Simulation summary

[r²SCAN+rVV10] H at the coincidence interface of Cu(111) with two sheets of 2H-MoS2, 1 solute per 1.04 nm², 19:12 surface unit cell match, twist angle 6.6°, MoS₂ strain -0.2% and -0.2% (remark: not checked against measurements; an idealized interface, with no sites tried inside the MoS2): free-surface segregation energy from an interstitial site in bulk Cu (negative if bound) (solute on the Cu fracture surface) = -0.77 eV
[r²SCAN+rVV10] SiO₂ (amorphous, F coverage 4.1 nm⁻²), etch step (*O)2SiF2 + CF3(g) → (*O)SiF2• + *OCF3 (CF3• breaking the Si-O back bond, from the O side), 1.45 nm² cell, site where one silicon atom initially has bonds of 1.56 and 1.58 Å to fluorine and 1.60 and 1.61 Å to oxygen and loses the 1.61 Å bond (remark: one patch of a glass that a learned potential made; one site of one small amorphous model; the surface is metastable, as it has a lower form): zero-point correction to the activation barrier (from the adsorbed state) = -0.03 eV, zero-point correction to the transition-state energy (relative to the separated reactants) = -0.01 eV, zero-point correction to the adsorption energy before reaction = 0.01 eV, zero-point correction to the reaction energy (from the separated reactants to the product) = 0.04 eV
[RPBE ΔSCF on r²SCAN+rVV10 geometries] bare Ir(111), C atom (in C8H20N2Si; bonded to N and 3 C; C-N 1.51 Å, C-C 1.52 to 1.53 Å) of reacted SiH2(NHtBu)2 (split into C8H20N2Si (on Ir) and 2 × H (on Ir)), coverage 0.63 per nm² (remark: not checked against measurements; other products may be lower): core-level C 1s binding-energy shift (relative to C bonded to N and 3 C in gaseous SiH2(NHtBu)2, after adding the adsorbate-free surface's work function) = -0.24 eV
[HSE06] an N vacancy near the interface of Al2SiO5 on GaN(0001), 6.1 Å into the GaN from interface 2, the N face, (000-1), of GaN against Al2SiO5, at a site bonded to 4 Ga (remark: one site in one model; one charge is only metastable; this method missed its lab check): transition level above valence band of GaN (+1/0) = 3.39 eV, transition level below conduction band of GaN (+1/0) = -0.18 eV, transition level above valence band of amorphous Al2SiO5 (+1/0) = 4.34 eV, transition level below conduction band of amorphous Al2SiO5 (+1/0) = 1.38 eV, transition level above valence band of GaN (+1/-1) = 3.30 eV, transition level below conduction band of GaN (+1/-1) = -0.09 eV
[r²SCAN with HSE06 band edges] zircon-type ZrSiO₄, In_Si center, at the chemical-potential limit giving the lowest formation energy, Δμ(In) = -2.98 eV, Δμ(Si) = -7.11 eV (elemental references) (remark: not converged with the cell's size; not checked against measurements): formation energy with Fermi level in mid gap = 2.55 eV
[r2SCAN] oxygen vacancy with F added, close to the interface between SiO₂ and 4H-SiC(112̄0), 0.6 Å from interface 1 on the amorphous SiO₂ side (remark: one site in one model; not checked against measurements): binding energy (positive if bound) relative to interstitial F 5.4 Å into the amorphous SiO2 (Fermi level at the VBM of 4H-SiC) = 4.45 eV, binding energy (positive if bound) relative to interstitial F 5.4 Å into the amorphous SiO2 (Fermi level at mid-gap of 4H-SiC) = 1.85 eV, binding energy (positive if bound) relative to interstitial F 5.4 Å into the amorphous SiO2 (Fermi level at the CBM of 4H-SiC) = 0.60 eV
[PBEsol] Ru(0001) with no preadsorbed species, band of the rock of CH3 bonded to C (the 2nd highest in wavenumber of 5 such; 2 modes per cell) at the reacting site after the step SiH3(NiPr2) → SiH3* + NiPr2*, cell area 1.0 nm² (remark: not checked against measurements; the product may have lower forms): infrared intensity (per cell, field normal to the surface) = 0.2 km/mol
[r²SCAN+rVV10//rev-vdW-DF2] Al(CH₂CHCH₂)(CH₃)₂(ads) on Ni₂Al₃(101̄1) with Al termination (remark: the same calculation in rev-vdW-DF2 missed its lab check): adsorption energy (negative if bound) = -2.38 eV, formation energy (against Al(s), CH4(g) and H2(g)) = 2.66 eV
[rev-vdW-DF2] unpassivated (101̄0) face of wurtzite ZnO, ordered monolayer of the phosphonic acid C11H25O4P (R-PO(OH)2 → RPO3H* + H*, R = 11-hydroxyundecyl, H* on a surface anion), molecules packed at 2.39 per nm², 2 to a cell (remark: this kind of calculation missed its lab check; such tilts were far too large; protons moved, so the layer isn't quite the equation's product): mean tilt of the tails from the surface normal = 64 degrees
[r²SCAN on HSE06 geometries] wurtzite gallium(III) nitride in P6₃mc, Rhᵢ center, charge 0, spin 1/2, about C1 symmetry, nucleus: Ga with 4 N at 1.91 to 1.95 Å, 4.16 Å from the atom with the most spin (remark: the isotropic part lacks core polarization; in a test radical the isotropic part was over 25% off the all-electron value): isotropic ⁶⁹Ga hyperfine coupling a = 69.9 MHz, axial ⁶⁹Ga hyperfine coupling b (A∥ = a + 2b) = 5.24 MHz
[PBEsol] Ni in Fm-3m, free-standing 0.2 nm thick (111) film, 1 atomic layer, 300 K, current along [1-21] (remark: not checked against measurements): ballistic conductance per width (Fermi level shifted by -0.2 eV) = 7.57 G₀/nm, ballistic conductance per width (Fermi level shifted by -0.1 eV) = 6.94 G₀/nm, ballistic conductance per width (Fermi level shifted by +0.1 eV) = 6.66 G₀/nm, ballistic conductance per width (Fermi level shifted by +0.2 eV) = 5.92 G₀/nm
[PBEsol at r²SCAN's lattice] hafnia in Pca2₁, Al_Hf-N_O, charge +1, at a 3-fold site of O, C1 symmetry, local vibrational mode: the only one, mainly a stretch of O-N (remark: its lab check passed, but had no case like this): harmonic wavenumber = 940 cm-1
[r2SCAN] amorphous InZnO_x (In/Zn = 5/1), In atom (bonded to 5 O; 2.51 Å from the defect) at an O vacancy (charge +2; the missing O was bonded to 3 In; nearest metals In at 2.3 Å, In at 2.5 Å, In at 3.0 Å, In at 3.6 Å and In at 3.7 Å) (remark: not checked against measurements; a learned potential made the glass; includes a lasting rearrangement of the glass; without the cell's charged background, about 0.2 eV higher per unit of positive charge; with the core hole its sign may differ): initial-state In 1s binding-energy shift (relative to its element's mean in the defect-free film) = 0.10 eV, initial-state In 1s binding-energy shift (relative to the same atom without the defect) = 0.24 eV
[HSE06-D3(BJ) on r²SCAN+rVV10 geometries] one selenium atom on free-standing monolayer hexagonal BN with a 21.8° tilt boundary made of pentagons and heptagons, with B–B bonds, relaxed defect not equivalent on both faces, the upper face chosen by convention (remark: r2SCAN+rVV10 missed the one such barrier measured; bonds of the sheet break open; partly strain, at r2SCAN+rVV10's lattice constant): energy relative to the free atom (at the transition state for passing through) = 3.19 eV, energy relative to an adatom on the pristine sheet (at the transition state for passing through) = 3.67 eV
[DD-PBE0 on HSE06 geometries] wurtzite aluminum nitride in P6₃mc, Hf_Al-Ti_Al, charge -1, spin 3/2, about C1 symmetry, nucleus: Al with 4 N at 1.85 to 1.92 Å, 2.93 Å from the atom with the most spin (remark: the ground state is unsure): quadrupole coupling eQVzz/h of ²⁷Al = -4.36 MHz, net spin on the atom (in its Voronoi cell) = 0.115 electrons
[HSE06] Cl on O's site in amorphous In-Ga-Zn oxide (In:Ga:Zn = 1:4:1), at an O site originally bonded to Ga at 1.83 Å, Ga at 1.87 Å, In at 2.25 Å (remark: a learned potential made the glass; not checked against measurements; one site in one model): Fermi level, counted upwards from the conduction band minimum, at which the ion takes two electrons and parts into a neutral O vacancy and a distant ion (charge +1) = 0.10 eV
[r2SCAN] substitutional Ge on the Ti site in amorphous Ti₄₇N₃₃O₂₀, site average (remark: a learned potential made the glass): Bader charge of Ge = 1.02 e, Bader volume of Ge = 12.6 Å³, magnetic moment of Ge = 0 μB, distance from Ge to its nearest atom = 1.91 Å
[r2SCAN] amorphous In-Ga-Zn-O (In:Ga:Zn = 2:1:2), O atom (bonded to 2 In and 1 Zn at 1.95 to 2.13 Å), non-defective cell, melt-quench realization 7 (remark: such values missed their lab check; a learned potential made the glass): quadrupole coupling C_Q of ¹⁷O = 3.40 MHz, field-gradient asymmetry η = 0.74
[BEEF-vdW on rev-vdW-DF2 geometries] hydroxylated rutile SnO2(110), with 4.7 terminal OH and 4.7 bridging OH per nm², ordered monolayer of the aminosilane C22H49NSi (O-H* + R-SiMe2(NMe2) → O-SiMe2R* + HNMe2, R = octadecyl), molecules packed at 3.11 per nm², 2 to a cell (remark: this kind of calculation missed its lab check; sensitive to the slab's thickness; such changes were mostly too negative): change in work function on coating (the step in the vacuum level, with no band bending) = -0.45 eV
[r2SCAN] ZrN in Fm-3m, cleavage on the (210) plane (remark: this method missed its lab check; r2SCAN probably overstates the clean faces' magnetism; leaves out plastic flow and lattice trapping): Griffith mode-I fracture toughness (lowest over the crack front's directions) = 1.31 MPa m^0.5, Griffith mode-I fracture toughness (highest over the crack front's directions) = 1.35 MPa m^0.5
[r²SCAN+rVV10 on rev-vdW-DF2 geometries] bare (111)-oriented rhodium surface, ordered monolayer of the alcohol C18H38O (R-OH → RO* + ½ H2, R = octadecyl), molecules packed at 4.6 per nm², 2 to a cell (remark: this kind of calculation missed its lab check; such changes were mostly too negative): change in work function on coating = -1.38 eV
[DD-PBE0 on HSE06 geometries] bixbyite yttria, Hf_Y-Hf_Y, charge -1, spin 1/2, on the Y site with 6 O at a mean 2.28 Å and the Y site with 6 O at a mean 2.28 Å, about C1 symmetry, nucleus: Y with 6 O at 2.28 to 2.36 Å, 3.84 Å from the atom with the most spin (remark: hardly checked against measurements for such a metal; the orbital term is left out, and may be large; the isotropic part lacks core polarization): isotropic ⁸⁹Y hyperfine coupling a = -28.3 MHz, axial ⁸⁹Y hyperfine coupling b (A∥ = a + 2b) = -1.69 MHz
[r2SCAN] 2H-molybdenum disulphide, Se_S-Hᵢ, 2H polytype, at the measured lattice, charge 0, C1 symmetry, local vibrational mode: the highest of 3, mainly a stretch of S-H: share of the mode's kinetic energy (on the defect's H) = 0.98, share of the mode's kinetic energy (on an S 1.40 Å from the defect's H) = 0.02, angle of the motion from the c axis (for the defect's H) = 44 degrees
[ωB97X-D3(BJ)] the reactant complex of the gas-phase ligand exchange PtH(CH3)2Cp + BH3 → PtH2(CH3)Cp + BH2CH3, singlet: Pt-C distance (bond that the reaction breaks) = 2.06 Å, Pt-C Mayer bond order (bond that the reaction breaks) = 0.96, B-H distance (bond that the reaction breaks) = 1.20 Å, B-H Mayer bond order (bond that the reaction breaks) = 0.98, Pt-H distance (bond that the reaction forms) = 2.87 Å, Pt-H Mayer bond order (bond that the reaction forms) = 0.00
[HSE06 ΔSCF] SiO₂ with an underlying Si₃N₄ layer, Si atom (bonded to 1 O at 1.61 Å and 3 N at 1.69 to 1.82 Å; bonded to the added O; 2.3 Å into the amorphous Si3N4 from the interface) at interstitial O (charge -2; 2.6 Å into the amorphous Si3N4 from the interface) in a stack (remark: atoms' shifts narrowly missed their lab check; one small model of the interface; the frozen core made Si's shifts 12% too large in test molecules): core-level Si 2p binding-energy shift (relative to the same atom without the defect) = -1.50 eV
[ωB97X-D3(BJ)] product complex of the gas-phase silylation Co(acac)2 + Si2H6 → Co(SiH3)(acac) + SiH3OC(CH3)(CHC(CH3)(O)), quartet; acac: acetylacetonate: entropy at 298 K and 1 bar relative to the separated reactants = -151.4 J/(mol K), total Hirshfeld charge on the first reactant's atoms = 0.16 e, net spin population on the first reactant's atoms = 2.90
[r2SCAN] amorphous InZnO_x (In/Zn = 1/5), Zn atom (bonded to 4 O; 2.64 Å from the defect) at an O vacancy holding one H (charge -1; as H on metal; the missing O was bonded to 4 Zn; nearest metals Zn at 1.7 Å, Zn at 1.8 Å, Zn at 1.9 Å, Zn at 2.1 Å and Zn at 3.2 Å) (remark: such values missed their lab check; a learned potential made the glass; it may ionize in a larger cell; metals trap two of the electrons, and in HSE06 such forms are almost never as stable as charge +1): quadrupole coupling C_Q of ⁶⁷Zn = 16.9 MHz, field-gradient asymmetry η = 0.66
[r²SCAN on PBEsol geometries] Al₃Ni₅ in Cmmm, Ni randomly substituted for Al, defect site fraction 6.2/100 overall, 17% on Al sites, spin-polarized with FM initial guess (remark: this functional tends to overestimate metals' moments): mean size of an atom's magnetic moment = 0.05 μB, largest size of an atom's magnetic moment = 0.81 μB
[rev-vdW-DF2//r²SCAN+rVV10] bulk Al2O3 in R-3c, etch reaction 1/2 Al2O3(s) + 3 HCl(g) + NMe3(g) → AlCl3(NMe3)(g) + 1.5 H2O(g) (remark: only r2SCAN+rVV10 has a lab check's verdict): overall reaction energy per atom removed = -0.42 eV
[RPBE] rhodium aluminide in Pm3̄m, stretched along [100], otherwise unconstrained (remark: the same calculation in r2SCAN missed its lab check; in r2SCAN an instability sets in before the peak): ideal tensile strength (first peak of the true stress) = 38.3 GPa
[r2SCAN] amorphous Ga2O3, O atom (bonded to 3 Ga at 1.81 to 2.16 Å), defect-free, quenched sample 7 (remark: such values missed their lab check; a learned potential made the glass): quadrupole coupling C_Q of ¹⁷O = 5.68 MHz, field-gradient asymmetry η = 0.20
[r²SCAN+rVV10] w-AlN with 6.25% Hf and 2.08% compensating vacancies on the cation sublattice, (0001) film, 0% biaxial strain, Al₄₄Hf₃N₄₈ SQS cell, homogeneous polarization switching via the h-BN-like structure: mean travel of the anions relative to the cations = 1.151 Å, effective charge of an anion over its travel = -2.96 e